First-principles data

Within B3LYP-D4/C-PCM, the fourth transition state in the aqueous cleavage of the Ge-O bond of GeF3-OGe(OH)3 (a cluster model of GeO2) by HCl (3 further explicit waters, etchant at 1 mol/L, its parts already together, associative path; at this point: H transfer) is found to have a Ge-O distance (bond to the leaving group) of 2.045 Å and a magnitude of the imaginary frequency of 504 cm-1.
a freestanding anatase-phase (I41/amd) TiO2 nanosheet with (110) faces and 18 cation layers (bare surfaces) was studied in one-shot HSE06 on r2SCAN+rVV10 orbitals and geometries (remark: not checked against measurements; one-shot gaps come out too wide in this compound; the k-mesh can miss a band edge), where its electron affinity (mean of both faces) equals 3.83 eV and its theoretical band gap (counting any surface states) equals 4.13 eV.
conversion of the ring substituent C(CH2)(CH3) to C(CH)(CH3) in adsorbed cyclo[C(C(CH2)(CH3))CHCHC(CH3)CHCH] by O*, with formation of OH*, on Ru(0001) was studied in rev-vdW-DF2 (remark: this method missed its lab check), where its activation barrier from the separately adsorbed reactants equals 1.58 eV.
the gas-phase reaction Si(OEt)4 → SiH(OEt)3 + MeCHO was studied in ωB97M(2)//PBE0-D3(BJ) (remark: not checked against measurements), where its activation enthalpy at 298 K (one step) equals 304.6 kJ/mol.
the loss of H⁺ from [Al(C6H6O7)(H2O)3]⁺ to give [Al(C6H5O7)(H2O)3] in water (ligand, in any protonation state: citrate) was studied in ωB97M-V/SMD//B3LYP-D4 with 12 explicit outer waters plus a DLPNO-CCSD(T) correction found without them (remark: the same calculation in ωB97M-V/SMD missed its lab check; the method's mean absolute error on like measurements is 1.9 log units), where its pKa at 25 °C equals 3.7.
Within r2SCAN+rVV10 with HSE06 band edges + a hydrogenic model with r2SCAN's band mass, a Hf-for-Al substitution (Hf_{Al}) in cubic ordered In0.75Al0.25As (P-43m, #215) (alloy with ordered site occupancies, growth conditions best suited to forming the defect, μ_Hf − μ_Hf(elemental) = -1.63 eV, μ_Al − μ_Al(elemental) = -0.49 eV) (remark: not checked against measurements) is found to have a formation energy with Fermi level at valence band top (charge 0) of 1.77 eV.
gaseous PtF4 (name: platinum tetrafluoride) was studied in ωB97M-V//ωB97X-D3(BJ), where its F 2p share of the orbital emptied by vertical ionization equals 50 %, its Pt 5d share of the orbital emptied by vertical ionization equals 49 % and its root-mean-square radius of the orbital emptied by vertical ionization equals 1.5 Å.
wurtzite GaN with Zn on 4.17% of the cation sites and Zr on 4.17% of the cation sites (stress-free, one quasi-random Ga44Zn2Zr2N48 cell) was studied in r²SCAN (remark: not checked against measurements), where its longitudinal sound speed along c at open circuit equals 7.85 km/s.